DFT results

With ωB97M-V//ωB97X-D3(BJ), we obtain for the gas-phase dissociation AlCl(OH)⁻ → Al(OH) + Cl⁻ (remark: not checked against measurements) a dissociation energy at 0 K of 1.29 eV.
With ωB97M-V//ωB97X-D3(BJ), we obtain for the splitting of Ir(NH2)2⁺ in vacuum into neutral Ir(NH2) and the NH2 cation (remark: not checked against measurements; a ground state's spin is unsure) a dissociation energy at 0 K of 6.67 eV.
With ωB97M-V//ωB97X-D3(BJ), we obtain for the fragmentation pathway [TaFCl2]⁺ → TaFCl + [Cl]⁺ (gas phase) (remark: not checked against measurements; a ground state's spin is unsure) a dissociation energy at 0 K of 10.15 eV.
Calculations on loss of Cl⁻ from gaseous Ta(CF3)Cl4⁻ to give Ta(CF3)Cl3 with ωB97M-V//ωB97X-D3(BJ) (remark: not checked against measurements) yield a dissociation energy at 0 K of 2.97 eV.